DFT results

[r2SCAN+rVV10] amorphous SiO₂ with 4.1 OH/nm², band of the O-H stretch of weakly hydrogen-bonded OH bonded to Si (one mode per cell) at the reacting site before the step O-H* + (O)2Hf(C5H5)(NMe2)* → (O)3Hf(C5H5)* + HNMe2 (earlier: HfCp(NMe2)3 binds at O-H and loses NMe2 as HNMe2, then the grafted group loses NMe2 as HNMe2 to another O-H), 1.5 nm² surface cell (remark: one small patch, and a learned potential made the glass): average length of the stretching bonds = 0.965 Å, Cartesian IFC between the bonded atoms in the bond direction = 48.3 eV/Å², length of the H···O hydrogen bond = 2.50 Å